1. trigonal SrMg3Al8 [P3m1, No. 156]: r²SCAN interband imaginary permittivity ε″ at 3 eV 11, interband imaginary permittivity ε″ at 5 eV 2.4
2. monoclinic ordered Ba2.5Sr0.5Pt2 [C2/m, No. 12]: r²SCAN mean Ba Bader volume 39.6 Å3, mean Sr Bader volume 20.1 Å3, mean Pt Bader volume 42.1 Å3
3. orthorhombic Ca2CoPdO5 [Cmc2_1, No. 36]: r2SCAN+U V_zz(Co) -3.19 ×10²¹ V/m², cobalt electric field gradient (EFG) asymmetry parameter 0.87, Co quadrupolar coupling magnitude 32.4 MHz, highest NQR transition frequency for Co 6.38 MHz
4. KAlP4O12 [C2/m]: r²SCAN C11 132 GPa, C12 8.8 GPa, C13 30.0 GPa, C22 118 GPa, C23 22.2 GPa, C33 95.2 GPa
5. Ti6VSn [Amm2]: r²SCAN volume 17.6 Å³/atom
6. orthorhombic BaPdF4 [Fddd, No. 70]: r²SCAN electron occupation of the 5p subshell per barium atom 5.9, centre of gravity of the occupied Ba 5p states with respect to the top of the valence band -11.25 eV, electron occupation of the 4d subshell per palladium atom 8.4, centre of gravity of the occupied Pd 4d states with respect to the top of the valence band -1.26 eV, electron occupation of the 2p subshell per fluorine atom 5.7, centre of gravity of the occupied F 2p states with respect to the top of the valence band -4.24 eV
7. orthorhombic Fe5Co6Zn [Immm, No. 71]: r²SCAN C44 153 GPa, C55 76.6 GPa, C66 155 GPa
8. Na3Er2PuS6 [C2/m]: r²SCAN enthalpy of formation -2.08 eV/atom
9. trigonal NaDy(SO4)2·H2O [P3_121, No. 152]: r²SCAN m_e* (∥ ab) 0.57 m0, electron effective mass along the c axis 0.54 m0
10. ICl5 [Pm]: r2SCAN+rVV10 reflectance at a wavelength of 450 nm 18 %, reflectance at a wavelength of 550 nm 19 %, reflectance at a wavelength of 633 nm 16 %, reflectance at a wavelength of 650 nm 16 %
11. orthorhombic Nd2NiB10 [Pbam, No. 55]: r²SCAN plasma frequency ω_p 3.08 eV, rms electron group velocity at E_F 4.75 ×10⁵ m/s, interconnect figure of merit ρλ 26.8 ×10⁻¹⁶ Ω m², min. plasma freq. 2.64 eV, ħω_p (max) 3.29 eV, ρλ product along the best axis 23.3 ×10⁻¹⁶ Ω m²
12. orthorhombic Na2ZnBr4 [Pnma, No. 62]: r2SCAN+rVV10 Pugh's ductility index (B/G) 2.44, longitudinal wave speed c_L 2.81 km/s, transverse acoustic velocity 1.44 km/s, average sound velocity 1.62 km/s, Debye temperature (Θ_D) 157 K, lower limit of lattice thermal conductivity 0.34 W/(m K)